1. SiHI₂(ads) → SiHI(ads) + I(ads) on the Mo(321) surface: harmonic transition-state theory on r2SCAN+rVV10//rev-vdW-DF2 (remark: the same calculation in rev-vdW-DF2 missed its lab check on barriers; no saddle, as the path falls straight to the products; a reactant or product has no intact minimum; further bonds break past the saddle) log10 of the backward rate constant in site⁻¹ s⁻¹ at 300 °C and unit coverages 12.5
2. wurtzite AlN doped with 16.7% Sb on the cation sites, σ = 0, Al₄₀Sb₈N₄₈ SQS (one configuration), lowest path found for P reversal of 48 f.u., no constraint on the path: HSE06 on r2SCAN+rVV10 geometries (remark: the saddle is unconfirmed) calculated band gap (at the transition state) 1.22 eV
3. TiO₂ (anatase), (101)-oriented film under +1% biaxial strain, space group C2/m, axes of the ideal anatase cell, single domain, 0 K, constant strain: r2SCAN+rVV10 with PBEsol's Born charges and ε∞ (remark: this method missed its lab check) average static permittivity ⟨ε_s⟩ 51.4, through-thickness static relative permittivity 49.5, static ε_r (E ∥ a) 54.5, b-axis static k value 71.4, static permittivity parallel to the c axis 28.4
4. W self-diffusion in bulk bcc W: RPBE (remark: the same calculation in r2SCAN missed its lab check) migration barrier of the W vacancy 1.69 eV, migration barrier of the W self-interstitial 0.00 eV
5. β-Si3N4(0001) with 6.0 OH and 6.0 NH per nm², reaction N-H* + Ru(EtCp)(NC4H4) → N-Ru(EtCp)* + pyrrole (Ru(EtCp)(NC4H4) = (ethylcyclopentadienyl)(pyrrolyl)ruthenium), 1.50 nm² cell: r2SCAN+rVV10 (remark: this method missed its lab check on barriers; a higher saddle may lie on the way; other bonds change too; the saddle may be that of another motion; the slab has a lower form) E_TS − E_IS, with the adsorbed state as initial state (IS) 1.56 eV, saddle-point energy relative to the isolated reactants 0.50 eV
6. gas-phase reaction TaF4(OEt) → TaF4 + OEt: a collision-limit estimate on ωB97M-V//PBE0-D3(BJ) (remark: not checked against measurements) common logarithm of an upper bound on the high-pressure-limit rate constant in s⁻¹ at 200 °C -28.7, common logarithm of an upper bound on the high-pressure-limit rate constant in s⁻¹ at 300 °C -20.3, common logarithm of an upper bound on the high-pressure-limit rate constant in s⁻¹ at 400 °C -14.3
7. amorphous InGaZnO_x (In/Ga/Zn molar ratio 4/2/3), melt-quench model no. 5, without defects: LAK ΔSCF on r2SCAN geometries (remark: such values missed their lab check; a learned potential made the glass) Δ[E_B(O 1s) − E_B(In 3d)] (mean binding energies, relative to crystalline In₂O₃) 0.10 eV, shift in the mean binding-energy separation (O 1s minus Ga 2p) with respect to crystalline β-Ga₂O₃ -0.29 eV, Δ[E_B(O 1s) − E_B(Zn 2p)] (mean binding energies, relative to crystalline ZnO) -0.39 eV
8. gaseous Ta(NtBu)F2, name: (tert-butylimido)difluorotantalum: ωB97M-V without VV10//ωB97X-D3(BJ) (remark: not checked against measurements) mean static electronic polarisability 15.2 Å3